Task: estimate the RPBE ΔSCF on r2SCAN+rVV10 geometries result for a surface Cu atom (bonded to 11 Cu, and to Mo of the adsorbate; 1.1 Å below the adsorbate-free surface's top heavy atom) beside the adsorbed product of the step MoO2Cl2 → MoO2Cl* + Cl* on pristine Cu(110) (coverage 0.93 per nm²) (remark: its lab check passed, but had no case like this; not fully relaxed in its magnetic state; the product may have lower forms).
Answer: core-level Cu 2p3/2 binding energy (from the Fermi level, calibrated to one measured line) 932.76 eV and core-level Cu 2p3/2 binding-energy shift (relative to the substrate's own line) -0.05 eV